According to hybrid DFT (HSE06), monoclinic Sr2AuSbO6 (C2/m, #12) has a volume per atom of 14.3 Å³/atom. According to OFR2, orthorhombic Mo3Rh4Co (Cmm2, #35) has a volume per atom of 13.9 Å³/atom. At the MACE-MPA-0 (machine-learned potential) level, rhombohedral ZnAl4As4Te (R3m, #160) shows a volume per atom of 24.5 Å³/atom. At the DFT (r2SCAN) level, triclinic Mg4TeSeS10 (P-1, #2) (at 1 GPa) shows a volume per atom of 20.8 Å³/atom.